Simulation summary

Formula & Symmetry & Case & Theory & Remark & Result \\
\hline
CaMnFeGe2 & I-4m2 & (100)-oriented surface, 7.7 Å slab & GGA-PBEsol & - & specific surface energy 1.59 J/m2 \\
Pt2Pd & I4/mmm & (110)-oriented surface, 5.9 Å slab & HSE06 hybrid DFT & - & density of electronic states g(E) within roughly 0.2 eV on either side of the Fermi level 1.004 states/eV per atom \\
VMo2 & C2/m & (001) surface, 4.4 Å film & HSE06 hybrid DFT & - & density of electronic states g(E) within roughly 0.2 eV on either side of the Fermi level 0.971 states/eV per atom \\
ZrNb5N6 & R32 & neutral Nb-on-Zr antisite, 48-atom cell, from the pure elements & MACE-MPA-0 (machine-learned potential) & - & E_form 1.13 eV \\
BaLa2O4 & Fd-3m & - & HSE06 hybrid DFT & - & computed largest Eg near the Fermi energy 4.835 eV; computed energy gap between occupied and unoccupied states 4.835 eV \\
L12 MnPt3 & Pm-3m & - & LDA (VWN) & - & computed VBM–CBM gap 0.00 eV \\
MgMnCr4Se8 & F-43m & neutral Cr-site vacancy, 28-atom simulation cell, with respect to the elemental phases & HSE06 hybrid DFT & doubtful: it includes the strain energy of another functional's geometry & E_form 5.15 eV \\
PbMn2Cl6 & P-31m & (11-20) surface, 6.4 Å film & r2SCAN+rVV10 & doubtful: it includes the strain energy of another functional's geometry & specific surface energy 0.31 J/m2 \\
Na3Ca2BiO6 & Fddd & neutral interstitial Ca, 24-atom simulation cell, with respect to the elemental phases & WC & - & E_form -2.74 eV \\
Th2Zn17-type Y2Co17 & - & substitutional Pd on the Co site (14-fold site), 1 of 34 replaced & r2SCAN meta-GGA & - & density of electronic states g(E) within roughly 0.4 eV on either side of the Fermi level 0.884 states/eV per atom; near-EF spin polarization -66.86 %; total magnetic moment per cell 55.93 μB; maximum local spin moment 1.955 μB \\
TiGe & - & (001) film, about 9 Å thick, with Si for the outermost Ti & WC & - & density of electronic states g(E) within roughly 0.2 eV on either side of the Fermi level 0.536 states/eV per atom \\
Ti5In3 & P63/mcm & neutral Ti vacancy (8-fold site), 32-atom cell & GGA-PBEsol & - & density of electronic states g(E) within roughly 0.4 eV on either side of the Fermi level 1.277 states/eV per atom \\
Ta16AgAu & C2/m & - & r2SCAN meta-GGA & - & volume 17.9 Å3/atom \\
Ti4Nb4Rh & I4/mmm & (110)-oriented surface, 13.6 Å slab & HSE06 hybrid DFT & - & density of electronic states g(E) within roughly 0.2 eV on either side of the Fermi level 1.001 states/eV per atom \\
La3NbO7 & Cmcm & substitutional Ca on the La site (4-fold site), x_Ca = 8.33% & r2SCAN+D3(BJ) & - & total magnetic moment per cell 1 μB; maximum local spin moment 0.118 μB \\
Mn2Al3Ga3 & C222 & - & HISS & doubtful & mixing enthalpy with respect to I4/mmm MnAl3 and I4/mmm MnGa3 -2.982 meV/atom \\